Simulation summary

Within r2SCAN meta-GGA, Cu2GaAlSe4 (Pc) is found to have a ΔEf of -0.66 eV/atom.
Within LAK, K2SiP2 (Ibam) is found to have a ΔEf of -0.63 eV/atom.
LaNi2Sn2 (P4/nmm) was studied in r2SCAN meta-GGA, where its ΔEf equals -0.57 eV/atom.
Within r2SCAN+rVV10, K2LiInSb2 (Ibam, no. 72) is found to have a ΔEf of -0.64 eV/atom.